First-principles data

PBEsol run on orthorhombic yttrium nickelate (001), 5.1 Å thick finished: surface energy = 1.29 J/m2
LDA run on Ba₂Pd₆CuP (112̄0) (space group R3̄m, No. 166), 10.2 Å thick (remark: doubtful: it includes the strain energy of another functional's geometry) finished: surface energy = 1.28 J/m2
SOGGA run on RhCo₃Pt₂ (101̄0) (space group P3̄m1, No. 164), 4.6 Å thick (remark: doubtful: it includes the strain energy of another functional's geometry) finished: surface energy = 2.52 J/m2
r2SCAN run on Ba₂CoB₂O₆ (100) (space group C2/m, No. 12), 8.3 Å thick (remark: not the ground state) finished: surface energy = 0.73 J/m2
r2SCAN+D3(BJ) run on MgBeSn₂As₄ (100) (space group I4̄, No. 82), 11.6 Å thick finished: surface energy = 0.97 J/m2
HSE06 run on AgCu₄ (110) (space group P4/nmm, No. 129), 7.6 Å thick (remark: doubtful: it includes the strain energy of another functional's geometry) finished: surface energy = 1.19 J/m2
PBEsol run on Nb₄B₂SnS (112̄0) (space group P6̄m2, No. 187), 6.6 Å thick finished: surface energy = 2.71 J/m2
HSE12s run on MoPd₂Ge₃ (110) (space group Pmc2₁, No. 26), 10.0 Å thick (remark: doubtful: it includes the strain energy of another functional's geometry) finished: surface energy = 1.62 J/m2
r2SCAN run on Ga₂AlAs₃ (010) (space group Cc, No. 9), 10.4 Å thick finished: surface energy = 0.66 J/m2
HSE06 run on Pd₄Au₃ (001) (space group Immm, No. 71), 9.9 Å thick (remark: doubtful: it includes the strain energy of another functional's geometry) finished: surface energy = 1.40 J/m2
r2SCAN run on HfRh2Al5 (space group I4/mmm), (100) surface, 8.1 Å film finished: surface energy = 2.01 J/m2
HSE06 run on Sc₅SnTe₅ (100) (space group C2/m, No. 12), 6.1 Å thick (remark: doubtful: it includes the strain energy of another functional's geometry) finished: surface energy = 1.09 J/m2
MS-B86bl run on Cu₂SnTe₃ (010) (space group Imm2, No. 44), 12.9 Å thick (remark: doubtful: it includes the strain energy of another functional's geometry) finished: surface energy = 0.20 J/m2
PET-OMat-S (machine-learned potential) run on Y3Ni (space group Pnma), (100) surface, 10.2 Å film finished: surface energy = 1.04 J/m2
r2SCAN run on pseudo-scheelite CsO₄I (001), 7.2 Å thick finished: surface energy = 0.12 J/m2
MACE-MPA-0 (machine-learned potential) run on Mg3ScNi4 (space group P4/mmm), (110) surface, 6.5 Å film finished: surface energy = 1.18 J/m2
HSE12s run on VMo6 (space group R-3m), (10-11) surface, 3.7 Å film (remark: doubtful: it includes the strain energy of another functional's geometry) finished: surface energy = 3.33 J/m2
r2SCAN+rVV10 run on HfZrCS (112̄0) (space group R3m, No. 160), 6.7 Å thick finished: surface energy = 2.68 J/m2
HSEsol run on WInO4 (space group Cmmm), (010) surface, 7.0 Å film (remark: doubtful: it includes the strain energy of another functional's geometry) finished: surface energy = 0.87 J/m2
PBEsol run on Ba₃Se₂Po (101̄0) (space group P3̄m1, No. 164), 12.3 Å thick finished: surface energy = 0.80 J/m2
LDA run on Cd3O2Cl2 (space group P21/c), (001) surface, 11.9 Å film (remark: doubtful: it includes the strain energy of another functional's geometry) finished: surface energy = 0.88 J/m2
PBEsol run on Zr₃MoRu₂Si₃ (010) (space group Amm2, No. 38), 17.7 Å thick finished: surface energy = 2.75 J/m2
PBEsol run on ScTa₂Ga₄ (101) (space group I4/mmm, No. 139), 4.2 Å thick finished: surface energy = 1.71 J/m2
PET-OMat-S (machine-learned potential) run on CoAgCu₄ (110) (space group P4mm, No. 99), 5.5 Å thick finished: surface energy = 1.44 J/m2